DFT results

phosphorus at the Σ17 (410)[001] symmetric tilt boundary in face-centered cubic copper, energetically preferred interstitial position, 0.79 nm² of boundary area per solute atom; r2SCAN meta-GGA (remark: this method missed its lab check); E_seg relative to a substitutional site in bulk Cu (negative if bound) -0.51 eV